TlInSe<sub>2</sub> (space group R-3m) was studied in HSE06, where its theoretical band gap equals 0.5 eV. When TlInSe2 (I4/mcm) is measured, the band gap is 1.1 eV.